We ran ωB97M-V/SMD//B3LYP-D4 with no outer waters on aqueous [Au(C2H4O2)(OH)(H2O)2]²⁺ (square planar, singlet, ligand bound by 1 carboxyl O, protonated at carboxyl O; ligand, in any protonation state: acetate) and found that its Wiberg bond index between Au and the carboxyl O of the ligand is 0.44, its WBI(Au–OH) is 0.58, its minimum Au–water Wiberg bond order is 0.30 and its Au–H₂O Wiberg bond order (highest value) is 0.36.